Sn2SSe3 in P3m1 (-1.5% biaxial strain in the (0001) plane) was studied in PBE+D3(BJ), where its (0001) out-of-plane strain equals 1.495 %.